Calculated properties

Calculations on orthorhombic GeO$_4$Si (Cmmm, no. 65) (+3% uniaxial strain parallel to [010]) with rigid-ion Morse (force field) yield an elastic strain energy of 10.80 meV atom⁻¹ and a uniaxial normal stress (compression negative) of 12.48 GPa.
With LDA, we obtain for orthorhombic HfO$_8$Ti$_3$ (Cmmm, no. 65) (+1% biaxial strain in (001), no Poisson relaxation) an elastic strain energy of 3.333 meV atom⁻¹ and an avg. in-plane stress (+ = tension) of 4.886 GPa.